At the PET-OMat-S (machine-learned potential) level, the (110) surface of Ta2WMn in Fm-3m (11.1 Å film) shows a surface energy of 2.70 J/m². At the GGA-PBEsol level, Ag substituting for Pt in Fe2Co2PtNi7 in P4/mmm (1 in 4) shows a substitution energy of 0.92 eV. According to vdW-DF2, a neutral K-on-Pb antisite in hexagonal KPbP in P6₃mc, #186 (simulation box of 24 atoms) has a net spin moment of the cell of 1 μB and a largest spin moment on one atom of 0.155 μB. At the LDA level, the neutral N vacancy (site 8 of 8) in monoclinic ZnN₆ in C2, #5 (simulation box of 42 atoms) shows a net spin moment of the cell of 1 μB and a largest spin moment on one atom of 0.414 μB.